Relaxed structures from a DFT study of interstitial O at the Ga core of the 30° Shockley partial in GaSb (F-43m)

They can include metastable forms and reference structures, such as a clean host or a free molecule. Learned potentials proposed many of the starting structures, and made any amorphous part.

The defect in the perfect supercell (Ga288OSb288), relaxed in r2SCAN:
577
Lattice="22.5373 -21.2484 0 22.5373 21.2484 0 0 0 17.3492" pbc="T T T"
Sb 22.533 -18.597 0.001
Ga 25.037 -17.709 0
Sb 17.527 -15.054 0.001
Sb 25.039 -15.053 0.001
Ga 20.031 -14.168 0.001
Ga 27.543 -14.167 0
Sb 12.521 -11.509 0
Sb 20.032 -11.512 0.001
Sb 27.545 -11.51 0.001
Ga 15.025 -10.624 0
Ga 22.536 -10.626 0.001
Ga 30.049 -10.623 0.001
Sb 15.025 -7.969 0
Sb 22.535 -7.97 0.001
Sb 30.065 -7.968 -0.001
Ga 10.019 -7.082 -0.001
Ga 17.529 -7.083 0
Ga 25.039 -7.084 0.002
Ga 32.576 -7.08 0.018
Sb 40.036 -4.451 0.01
Sb 10.017 -4.426 -0.001
Sb 17.528 -4.428 0.001
Sb 25.04 -4.428 0.004
Sb 32.553 -4.427 0.018
Ga 35.064 -3.568 0.047
Ga 5.007 -3.54 -0.001
Ga 12.52 -3.541 0
Ga 20.032 -3.543 0.001
Ga 27.544 -3.542 0.006
Sb 5.007 -0.885 0
Sb 12.52 -0.885 0
Sb 20.033 -0.887 0
Sb 27.544 -0.886 0.004
Sb 35.056 -0.902 0.005
Sb 42.563 -0.894 0.002
Ga 7.511 -0.001 0
Ga 15.024 -0.001 0
Ga 22.536 -0.002 0.001
Ga 30.048 0 0.007
Ga 37.556 -0.007 0.005
Sb 7.51 2.654 0.001
Sb 15.024 2.656 -0.001
Sb 22.537 2.654 -0.002
Sb 30.049 2.656 0.003
Sb 37.56 2.651 0.003
Ga 10.014 3.538 0.001
Ga 25.041 3.541 0
Ga 32.551 3.546 0.003
Ga 40.063 3.538 0.001
Sb 10.011 6.193 0.002
Sb 32.553 6.201 0.001
Ga 12.514 7.08 0.005
Ga 27.546 7.084 -0.001
Ga 35.058 7.083 0.001
Sb 12.497 9.737 0.008
Ga 15.018 10.543 0.002
Ga 30.051 10.627 -0.002
Ga 20.005 17.695 0.005
Ga 22.53 21.243 0
O 36.807 -6.924 0.736
Ga 21.283 -17.708 2.169
Sb 21.284 -15.052 2.169
Sb 28.792 -15.054 2.17
Ga 16.276 -14.166 2.169
Ga 23.788 -14.166 2.169
Sb 16.277 -11.51 2.169
Sb 23.788 -11.511 2.169
Sb 31.291 -11.514 2.173
Ga 11.27 -10.624 2.168
Ga 18.78 -10.625 2.169
Ga 26.292 -10.624 2.17
Ga 33.79 -10.624 2.188
Sb 11.271 -7.968 2.167
Sb 18.78 -7.969 2.169
Sb 26.294 -7.969 2.168
Sb 33.727 -7.973 2.236
Ga 13.774 -7.083 2.168
Ga 21.284 -7.084 2.169
Ga 28.799 -7.082 2.165
Sb 6.26 -4.426 2.167
Sb 13.773 -4.427 2.168
Sb 21.284 -4.429 2.17
Sb 28.795 -4.427 2.176
Ga 38.78 -3.551 2.19
Ga 8.764 -3.541 2.168
Ga 16.276 -3.542 2.169
Ga 23.787 -3.543 2.171
Ga 31.298 -3.539 2.185
Sb 1.249 -0.887 2.168
Sb 8.763 -0.886 2.169
Sb 16.276 -0.886 2.168
Sb 23.789 -0.887 2.17
Sb 31.299 -0.883 2.177
Sb 38.811 -0.891 2.172
Ga 3.753 -0.001 2.168
Ga 11.268 -0.001 2.169
Ga 18.781 -0.002 2.168
Ga 26.293 -0.001 2.172
Ga 33.803 0.004 2.17
Ga 41.312 0 2.17
Sb 3.752 2.654 2.169
Sb 11.267 2.654 2.169
Sb 18.781 2.654 2.165
Sb 26.293 2.655 2.169
Sb 33.803 2.66 2.17
Sb 41.316 2.656 2.171
Ga 6.256 3.539 2.169
Ga 13.771 3.538 2.168
Ga 21.286 3.539 2.166
Ga 28.797 3.542 2.171
Ga 36.308 3.541 2.17
Sb 13.771 6.194 2.17
Sb 21.287 6.195 2.162
Sb 28.798 6.198 2.167
Sb 36.309 6.197 2.169
Ga 8.757 7.079 2.171
Ga 16.278 7.071 2.167
Ga 23.791 7.082 2.164
Ga 31.301 7.086 2.169
Sb 16.284 9.726 2.177
Sb 23.792 9.738 2.161
Sb 31.303 9.741 2.167
Ga 18.788 10.619 2.157
Ga 26.296 10.624 2.164
Sb 18.791 13.273 2.15
Sb 26.299 13.28 2.163
Ga 21.292 14.164 2.159
Ga 28.802 14.167 2.165
Sb 21.28 16.819 2.165
Ga 23.785 17.705 2.165
Sb 36.236 -4.284 2.313
Ga 36.128 -6.905 2.413
Sb 22.534 -18.594 4.338
Ga 25.038 -17.708 4.338
Sb 25.038 -15.053 4.339
Sb 17.529 -15.048 4.339
Ga 20.033 -14.165 4.338
Ga 27.541 -14.167 4.339
Sb 12.522 -11.509 4.337
Sb 20.033 -11.509 4.338
Sb 27.54 -11.511 4.34
Ga 15.025 -10.624 4.337
Ga 22.536 -10.625 4.338
Ga 30.042 -10.622 4.343
Sb 15.026 -7.969 4.337
Sb 22.536 -7.969 4.337
Ga 10.02 -7.083 4.336
Ga 17.53 -7.084 4.337
Ga 25.04 -7.083 4.337
Sb 10.017 -4.427 4.337
Sb 17.529 -4.428 4.338
Sb 25.038 -4.428 4.341
Sb 40.062 -4.423 4.342
Ga 5.007 -3.541 4.335
Ga 12.521 -3.542 4.337
Ga 20.033 -3.544 4.338
Ga 27.541 -3.541 4.344
Sb 5.006 -0.886 4.337
Sb 12.52 -0.887 4.338
Sb 20.033 -0.888 4.336
Sb 27.544 -0.885 4.342
Sb 42.567 -0.887 4.337
Ga 7.511 -0.001 4.337
Ga 15.024 -0.002 4.337
Ga 22.537 -0.002 4.338
Ga 30.047 0.003 4.345
Ga 37.559 0.007 4.342
Sb 7.51 2.655 4.338
Sb 15.024 2.653 4.337
Sb 22.538 2.653 4.335
Sb 30.048 2.659 4.341
Sb 37.562 2.662 4.341
Ga 10.014 3.539 4.338
Ga 17.53 3.533 4.336
Ga 25.042 3.54 4.337
Ga 32.551 3.547 4.34
Ga 40.066 3.545 4.339
Sb 10.013 6.195 4.338
Sb 17.533 6.188 4.333
Sb 25.044 6.196 4.333
Sb 32.553 6.202 4.337
Ga 12.518 7.077 4.34
Ga 20.036 7.078 4.331
Ga 27.547 7.083 4.336
Ga 35.058 7.084 4.338
Sb 12.513 9.732 4.345
Sb 20.038 9.733 4.327
Sb 27.548 9.738 4.333
Ga 15.015 10.616 4.337
Ga 22.541 10.622 4.329
Ga 30.052 10.626 4.335
Sb 15.031 13.27 4.336
Sb 22.546 13.277 4.325
Sb 30.054 13.281 4.333
Ga 17.528 14.173 4.315
Ga 25.048 14.166 4.33
Sb 25.04 16.821 4.334
Ga 20.031 17.706 4.336
Ga 22.534 21.247 4.337
Sb 30.003 -7.965 4.362
Ga 32.489 -7.074 4.384
Sb 32.532 -4.412 4.37
Ga 34.996 -3.421 4.444
Sb 35.027 -0.796 4.387
Ga 21.283 -17.708 6.507
Sb 21.283 -15.052 6.507
Sb 28.795 -15.051 6.507
Ga 16.277 -14.163 6.508
Ga 23.786 -14.167 6.507
Sb 16.277 -11.508 6.507
Sb 23.785 -11.511 6.508
Sb 31.297 -11.509 6.509
Ga 11.27 -10.624 6.505
Ga 18.781 -10.624 6.507
Ga 26.288 -10.625 6.51
Ga 33.799 -10.619 6.51
Sb 11.273 -7.968 6.503
Sb 18.781 -7.968 6.507
Sb 26.271 -7.969 6.517
Sb 33.795 -7.963 6.516
Ga 13.776 -7.083 6.505
Ga 21.285 -7.084 6.507
Ga 28.765 -7.078 6.528
Ga 36.301 -7.074 6.477
Sb 6.261 -4.426 6.503
Sb 13.773 -4.428 6.506
Sb 21.284 -4.428 6.507
Sb 28.78 -4.422 6.522
Sb 36.296 -4.412 6.532
Ga 8.765 -3.541 6.505
Ga 16.277 -3.543 6.506
Ga 23.787 -3.543 6.51
Ga 31.28 -3.531 6.53
Ga 38.805 -3.538 6.51
Sb 1.251 -0.886 6.505
Sb 8.764 -0.886 6.506
Sb 16.277 -0.888 6.506
Sb 23.789 -0.887 6.507
Sb 31.291 -0.874 6.522
Sb 38.81 -0.882 6.51
Ga 3.755 0 6.505
Ga 11.268 -0.001 6.506
Ga 18.782 -0.006 6.505
Ga 26.292 -0.001 6.51
Ga 41.315 -0.001 6.506
Ga 33.778 0.054 6.55
Sb 18.784 2.648 6.503
Sb 3.754 2.655 6.506
Sb 11.268 2.655 6.506
Sb 26.294 2.655 6.507
Sb 33.792 2.696 6.529
Sb 41.316 2.655 6.507
Ga 6.258 3.541 6.506
Ga 13.772 3.538 6.506
Ga 21.287 3.537 6.503
Ga 28.797 3.542 6.51
Ga 36.309 3.547 6.511
Sb 13.773 6.193 6.506
Sb 21.289 6.192 6.499
Sb 28.798 6.198 6.505
Sb 36.31 6.202 6.508
Ga 8.762 7.083 6.507
Ga 16.278 7.076 6.499
Ga 23.793 7.08 6.501
Ga 31.302 7.085 6.507
Sb 16.281 9.731 6.496
Sb 23.795 9.736 6.497
Sb 31.303 9.74 6.504
Ga 18.784 10.622 6.492
Ga 26.298 10.624 6.501
Sb 18.788 13.278 6.477
Sb 26.302 13.28 6.497
Ga 21.292 14.165 6.49
Ga 28.804 14.167 6.501
Sb 21.286 16.821 6.503
Ga 23.79 17.707 6.503
Sb 15.029 13.28 8.613
Ga 17.535 14.167 8.643
Sb 22.536 -18.593 8.675
Ga 25.04 -17.707 8.675
Sb 17.527 -15.052 8.676
Sb 25.04 -15.052 8.676
Ga 20.031 -14.167 8.676
Ga 27.543 -14.166 8.676
Sb 12.522 -11.508 8.676
Sb 20.031 -11.511 8.676
Sb 27.542 -11.51 8.677
Ga 15.025 -10.623 8.676
Ga 22.534 -10.626 8.677
Ga 30.045 -10.623 8.678
Sb 15.026 -7.968 8.675
Sb 22.528 -7.97 8.681
Sb 30.041 -7.967 8.68
Ga 10.023 -7.082 8.671
Ga 17.529 -7.083 8.676
Ga 25.029 -7.082 8.686
Ga 32.543 -7.078 8.685
Sb 10.017 -4.426 8.674
Sb 17.528 -4.428 8.676
Sb 25.034 -4.427 8.683
Sb 32.546 -4.422 8.689
Sb 40.065 -4.426 8.671
Ga 5.01 -3.54 8.672
Ga 12.521 -3.542 8.674
Ga 20.032 -3.545 8.677
Ga 27.535 -3.538 8.69
Ga 35.049 -3.531 8.702
Sb 5.008 -0.885 8.674
Sb 12.52 -0.886 8.675
Sb 20.034 -0.89 8.675
Sb 27.539 -0.883 8.684
Sb 35.05 -0.875 8.687
Sb 42.569 -0.886 8.674
Ga -0.002 -0.001 8.674
Ga 7.512 0 8.674
Ga 15.025 -0.003 8.674
Ga 22.537 -0.003 8.676
Ga 30.041 0.005 8.69
Ga 37.557 0.002 8.68
Sb 7.511 2.656 8.675
Sb 15.025 2.652 8.674
Sb 22.539 2.652 8.672
Sb 30.045 2.661 8.684
Sb 37.559 2.658 8.679
Ga 10.015 3.541 8.674
Ga 17.531 3.532 8.669
Ga 25.042 3.539 8.675
Ga 40.064 3.541 8.676
Ga 32.544 3.563 8.697
Sb 10.016 6.197 8.674
Sb 17.535 6.187 8.663
Sb 25.045 6.195 8.67
Sb 32.549 6.213 8.685
Ga 12.52 7.082 8.673
Ga 20.037 7.078 8.665
Ga 27.548 7.082 8.674
Ga 35.058 7.085 8.678
Sb 12.52 9.738 8.672
Sb 20.04 9.734 8.659
Sb 27.55 9.738 8.67
Ga 15.024 10.623 8.658
Ga 22.543 10.622 8.664
Ga 30.053 10.626 8.672
Sb 22.55 13.278 8.654
Sb 30.059 13.281 8.668
Ga 25.052 14.166 8.663
Sb 25.044 16.822 8.671
Ga 20.033 17.706 8.671
Ga 36.298 -7.071 10.739
Ga 21.283 -17.708 10.844
Sb 21.284 -15.052 10.844
Sb 28.797 -15.051 10.844
Ga 16.276 -14.167 10.845
Ga 23.787 -14.167 10.844
Sb 16.276 -11.511 10.844
Sb 23.787 -11.511 10.845
Sb 31.301 -11.509 10.844
Ga 11.27 -10.622 10.844
Ga 18.779 -10.626 10.845
Ga 26.291 -10.624 10.846
Sb 11.271 -7.967 10.843
Sb 18.777 -7.97 10.846
Sb 26.291 -7.969 10.849
Sb 33.801 -7.966 10.845
Ga 13.774 -7.082 10.844
Ga 21.279 -7.084 10.849
Sb 6.261 -4.425 10.842
Sb 13.772 -4.427 10.844
Sb 21.282 -4.429 10.847
Ga 8.765 -3.54 10.842
Ga 16.276 -3.542 10.844
Ga 38.812 -3.544 10.842
Sb 1.252 -0.885 10.842
Sb 8.764 -0.885 10.843
Sb 16.276 -0.887 10.844
Sb 23.786 -0.886 10.847
Sb 38.811 -0.887 10.846
Ga 3.756 0.001 10.843
Ga 11.268 0 10.843
Ga 18.781 -0.005 10.842
Ga 41.316 -0.002 10.844
Sb 18.783 2.649 10.839
Sb 3.755 2.656 10.844
Sb 11.268 2.655 10.843
Sb 26.291 2.657 10.847
Sb 41.316 2.654 10.845
Ga 6.259 3.542 10.844
Ga 13.773 3.539 10.841
Ga 21.287 3.536 10.84
Ga 36.308 3.54 10.849
Sb 13.774 6.194 10.84
Sb 21.29 6.191 10.833
Sb 28.797 6.2 10.845
Sb 36.309 6.196 10.846
Ga 8.764 7.084 10.843
Ga 16.282 7.07 10.827
Ga 23.793 7.08 10.837
Sb 16.287 9.723 10.818
Sb 23.796 9.735 10.832
Sb 31.301 9.746 10.845
Ga 11.268 10.626 10.84
Ga 18.788 10.62 10.825
Ga 26.299 10.624 10.837
Sb 18.803 13.276 10.802
Sb 26.313 13.28 10.827
Ga 21.304 14.166 10.819
Ga 28.811 14.168 10.835
Sb 21.288 16.821 10.838
Ga 23.792 17.707 10.84
Ga 28.796 -7.082 10.851
Sb 28.795 -4.426 10.854
Sb 36.305 -4.42 10.861
Ga 23.784 -3.542 10.851
Ga 31.3 -3.541 10.86
Sb 31.299 -0.885 10.854
Ga 26.289 0.001 10.851
Ga 33.804 -0.001 10.861
Sb 33.803 2.657 10.854
Ga 28.794 3.544 10.851
Ga 31.298 7.093 10.852
Sb 15.058 13.258 12.833
Sb 22.535 -18.594 13.012
Ga 25.039 -17.708 13.012
Sb 17.527 -15.054 13.013
Sb 25.04 -15.052 13.013
Ga 20.031 -14.168 13.013
Ga 27.544 -14.166 13.013
Sb 12.521 -11.51 13.013
Sb 20.032 -11.512 13.013
Sb 27.545 -11.51 13.014
Ga 15.024 -10.625 13.013
Ga 22.535 -10.626 13.014
Ga 30.049 -10.624 13.014
Sb 15.024 -7.969 13.013
Sb 22.536 -7.97 13.015
Sb 30.053 -7.968 13.017
Ga 10.019 -7.081 13.011
Ga 17.527 -7.084 13.014
Ga 25.04 -7.084 13.017
Ga 32.56 -7.085 13.029
Sb 10.017 -4.426 13.011
Sb 17.527 -4.428 13.014
Sb 25.04 -4.428 13.017
Sb 32.557 -4.429 13.027
Sb 40.069 -4.43 13.007
Ga 5.008 -3.539 13.011
Ga 12.521 -3.541 13.012
Ga 20.03 -3.543 13.015
Ga 27.544 -3.542 13.022
Sb 5.008 -0.884 13.011
Sb 12.52 -0.885 13.012
Sb 20.032 -0.887 13.013
Sb 27.544 -0.886 13.018
Sb 35.057 -0.894 13.027
Sb 42.569 -0.888 13.012
Ga -0.002 -0.001 13.011
Ga 7.512 0.001 13.012
Ga 15.024 0 13.012
Ga 22.535 -0.001 13.015
Ga 30.048 0 13.022
Ga 37.56 -0.006 13.019
Sb 7.512 2.656 13.012
Sb 15.024 2.656 13.012
Sb 22.537 2.654 13.011
Sb 30.048 2.656 13.017
Sb 37.56 2.651 13.016
Ga 10.016 3.541 13.011
Ga 17.531 3.532 13.006
Ga 25.04 3.542 13.014
Ga 32.552 3.543 13.02
Ga 40.064 3.538 13.014
Sb 10.017 6.197 13.011
Sb 17.535 6.186 12.996
Sb 25.042 6.197 13.009
Sb 32.553 6.199 13.015
Ga 12.522 7.08 13.009
Ga 20.039 7.074 13
Ga 27.545 7.085 13.012
Ga 35.057 7.083 13.014
Sb 12.524 9.736 13.005
Sb 20.043 9.729 12.991
Sb 27.548 9.74 13.009
Ga 15.032 10.607 12.978
Ga 22.547 10.621 13
Ga 30.05 10.63 13.013
Sb 22.579 13.277 12.973
Sb 30.053 13.284 13.01
Ga 17.555 14.165 12.964
Ga 25.072 14.168 12.993
Sb 25.042 16.823 13.01
Ga 20.035 17.704 13.008
Ga 35.067 -3.554 13.055
Ga 36.335 -7.114 14.946
Sb 18.873 13.268 15.096
Ga 21.355 14.172 15.136
Ga 21.282 -17.711 15.181
Sb 21.283 -15.054 15.181
Sb 28.797 -15.051 15.181
Ga 16.276 -14.167 15.182
Ga 23.787 -14.168 15.181
Sb 16.276 -11.511 15.181
Sb 23.788 -11.512 15.182
Sb 31.302 -11.511 15.181
Ga 11.269 -10.623 15.181
Ga 18.78 -10.626 15.181
Ga 26.292 -10.625 15.182
Sb 11.27 -7.968 15.18
Sb 18.78 -7.97 15.181
Sb 26.294 -7.969 15.184
Sb 33.832 -7.974 15.187
Ga 13.773 -7.083 15.181
Ga 21.283 -7.084 15.182
Ga 28.799 -7.084 15.187
Sb 36.319 -4.468 15.215
Sb 6.261 -4.424 15.179
Sb 13.772 -4.427 15.181
Sb 21.284 -4.429 15.183
Sb 28.798 -4.428 15.189
Ga 38.81 -3.557 15.18
Ga 8.765 -3.54 15.18
Ga 16.275 -3.542 15.182
Ga 23.787 -3.543 15.185
Ga 31.304 -3.545 15.194
Sb 1.251 -0.884 15.18
Sb 8.764 -0.884 15.18
Sb 16.276 -0.886 15.181
Sb 23.788 -0.887 15.183
Sb 31.302 -0.888 15.189
Sb 38.811 -0.898 15.186
Ga 3.755 0.001 15.18
Ga 11.268 0.001 15.181
Ga 18.78 -0.002 15.181
Ga 26.292 0 15.185
Ga 33.806 0 15.193
Ga 41.313 -0.007 15.182
Sb 3.755 2.656 15.181
Sb 11.268 2.657 15.181
Sb 18.781 2.654 15.179
Sb 26.293 2.655 15.182
Sb 33.804 2.656 15.187
Sb 41.315 2.65 15.182
Ga 6.259 3.541 15.181
Ga 13.772 3.544 15.181
Ga 21.285 3.539 15.179
Ga 28.796 3.542 15.184
Ga 36.309 3.539 15.184
Sb 13.772 6.201 15.181
Sb 21.287 6.195 15.174
Sb 28.797 6.198 15.181
Sb 36.309 6.196 15.182
Ga 8.764 7.082 15.18
Ga 16.283 7.068 15.162
Ga 23.79 7.082 15.177
Ga 31.3 7.086 15.182
Sb 16.288 9.725 15.155
Sb 23.793 9.738 15.173
Sb 31.302 9.741 15.18
Ga 11.269 10.622 15.173
Ga 18.798 10.614 15.158
Ga 26.296 10.626 15.176
Sb 26.3 13.281 15.174
Ga 28.802 14.169 15.179
Sb 21.282 16.824 15.182
Ga 23.786 17.709 15.18
Sb 15.251 13.148 16.907
Ga 17.528 3.54 17.346
Sb 17.529 6.197 17.342
Sb 25.042 6.197 17.346
Ga 20.035 7.08 17.342
Sb 20.038 9.735 17.337
Sb 27.547 9.739 17.345
Ga 22.542 10.624 17.34
Sb 22.546 13.28 17.336
Sb 30.053 13.282 17.347
Ga 17.665 14.147 17.264
Ga 25.048 14.166 17.344
Sb 25.041 16.822 17.347
